According to r²SCAN+rVV10, a zero-bias MIM junction of FE Hf₀.₅Zr₀.₅O₂(001) (Pca2_1) with Mo(110) on both sides (8 cation planes thick, ordered alloy, bcc Mo strained to fit the film, single domain, polarization counted from cubic fluorite, with Si in place of all the outermost cations at its top interface, polarized toward the top interface, at the interface that the polarization points away from) (remark: not checked against measurements; an interface reacted) has an areal number density of film O to electrode Mo contacts of 18.9 per nm², a shortest contact distance between film O and electrode Mo atoms of 2.08 angstrom, an average O(film)–Mo(electrode) bond length of 2.19 angstrom, an areal number density of film Hf to electrode Mo contacts of 12.6 per nm², a shortest contact distance between film Hf and electrode Mo atoms of 2.92 angstrom and an average Hf(film)–Mo(electrode) bond length of 3.40 angstrom.